DFT results

Compound, Symmetry, System, Functional, Result
zinc-blende BP, "F-43m, No. 216", "Bi at the P position (Bi_P), 1 in 27", r2SCAN meta-GGA, lattice constant a 4.567 Å; mean distance from the doped site to its 4 nearest neighbours 2.210 Å; change in volume per atom 2.315 %
WMoCuAl9, P312, -, r2SCAN meta-GGA, lattice constant a 4.861 Å; lattice constant c 8.717 Å
Ag2B2SSe3, "C2, No. 5", -, r2SCAN meta-GGA, lattice constant a 10.32 Å; lattice constant b 5.814 Å; lattice constant c 5.628 Å
YSeF, "P-6m2, No. 187", "Zr at the Y position (Zr_Y), 1 in 8", r2SCAN meta-GGA, lattice constant a 3.973 Å; lattice constant c 3.950 Å; mean distance from the doped site to its 3 nearest neighbours 2.240 Å; change in volume per atom -1.481 %